DFT results

H-covered Si(110), reaction H* + H* → H2(g) (recombinative desorption) at two top atoms that surface each other across a trough (Si-H and Si-H), 1.25 nm² cell | transition-state theory on r2SCAN+rVV10 (remark: this method missed its lab check on barriers) | log10 of the rate constant in s⁻¹ at 400 °C -3.0 | log10 of the rate constant in s⁻¹ at 600 °C 1.1 | log10 of the rate constant in s⁻¹ at 800 °C 3.6 | log10 of the rate constant in s⁻¹ at 1000 °C 5.4
amorphous SiO2 with 4.1 OH per nm², reaction O-H* + SiH(NMe2)3 → O-Si(NMe2)3* + H2 (first ligand exchange), 1.45 nm² cell | transition-state theory on HSE06-D3(BJ)//r2SCAN+rVV10 (remark: r2SCAN+rVV10 missed its lab check on barriers; one patch of a glass that a learned potential made) | log10(k/s⁻¹) from the adsorbed state at 100 °C -10.7 | log10(k/s⁻¹) from the adsorbed state at 200 °C -5.6 | log10(k/s⁻¹) from the adsorbed state at 300 °C -2.3 | log10(k/s⁻¹) from the adsorbed state at 400 °C 0.1
H-covered Si(001)-2×1, reaction SiHCl(g) + H* → SiH2Cl* (insertion in a surface bond) at a surface Ge atom next to Si, 2.36 nm² simulation cell | transition-state theory on rev-vdW-DF2//r2SCAN+rVV10 (remark: not checked against measurements; a lower path may exist) | log10(k/s⁻¹) from the adsorbed state at 1000 °C 11.6